Compound & Symmetry & Method & Result \\
\hline
SrTi4(AsO4)6 & R-3 & hybrid DFT (HSE06) & calculated VBM–CBM gap 4.88 eV \\
VO$_{2}$F & #57 & r²SCAN+rVV10 shifted to the HSE06 gap & static refractive index n(0) 1.95; optical permittivity ε$_{opt}$ 3.81; refractive index at 589 nm 2.01; long-wavelength birefringence 0.214; birefringence at 589 nm 0.229; Abbe number 21 \\